Computed values

Calculations on the reaction [C6H4N3]* + Mo(CO)6 → [C6H4N3]Mo(CO)5* + CO at a full inhibitor layer of benzotriazole (bound by benzotriazole + OH* → C6H4N3* + H2O; 2.1 per nm²) on amorphous SiO2 surface with an OH density of 4.1 nm⁻² (surface cell area 1.45 nm²) with r2SCAN+rVV10 (remark: not checked against measurements; an unconfirmed saddle; one patch of a glass that a learned potential made; the slab has a lower form) yield a transition-state energy (relative to the separated reactants) of 0.86 eV and an activation barrier (from the adsorbed state) of 1.55 eV.